Calculated properties

UO2Br (Cmcm, orthorhombic) / optB86b-vdW+U / maximum local spin moment 1.080 μ_B
Pd10Au2SeS (I4/mmm), -1% uniaxial strain along [001] / DFT (PBEsol) / volume 15.4 Å³ per atom
tin silicide (SnSi3) (P-4m2, tetragonal) / MACE-MPA-0 (machine-learned potential) / volume 24.0 Å³ per atom
scandium titanium nitride (ScTi3N4) (P6_3/mmc, hexagonal) / DFT (PBEsol) / elastic constant C33 524.2 GPa / elastic constant C44 186.4 GPa / ν_H 0.224 / longitudinal sound speed in the polycrystalline material 9.981 km s⁻¹ / isotropic aggregate V_S 5.953 km s⁻¹ / Θ_D (elastic) 920.5 K